Calculated properties

formula, space group, case, theory, remark, result
Pd, Fm-3m, "O migration by the interstitial mechanism, under 1 bar each of H2O and H2, as if the solution stayed dilute and no compound formed", PBEsol + harmonic transition-state theory on rescaled r2SCAN geometries and vibrations, "the same calculation in r2SCAN missed its lab check on diffusivities; run without spin, though r2SCAN would give the crystal moments", log10 permeability in atoms/(m·s) at 100 °C -35.0; log10 permeability in atoms/(m·s) at 400 °C -10.2; log10 permeability in atoms/(m·s) at 800 °C 1.4
TiSi, Pnma, "F migration by the interstitial mechanism, in the fastest direction, along [010], under 1 bar of F2, as if the solution stayed dilute and no compound formed", PBEsol + harmonic transition-state theory on rescaled r2SCAN geometries and vibrations, not checked against measurements, log10 permeability in atoms/(m·s) at 800 °C 15.7